Calculated properties

crystal, system, method, remark, deformation energy of the surface [eV], deformation energy of the adsorbate [eV], interaction energy of the deformed adsorbate and surface [eV], nonlocal dispersion term of the adsorption energy [eV], zero-point energy change on adsorption [eV], highest harmonic wavenumber of the adsorbate [cm-1]
BCl3 on the bare NiO(100) surface, "molecular adsorbate, areal density 0.73 nm⁻²", r2SCAN+rVV10, no Hubbard U, 0.77, 2.01, -5.17, -0.44, 0.03, 965